| compound | case | theory | remark | NQCC C_Q for ¹⁷O [MHz] | η_Q |
|---|---|---|---|---|---|
| low-density a-InGaZnO₄ (ρ = 5.53 g/cm³) | O atom (bonded to 2 In and 1 Ga at 1.84 to 2.16 Å), defect-free, quenched sample 4 | r²SCAN | such values missed their lab check; a learned potential made the glass | 4.61 | 0.46 |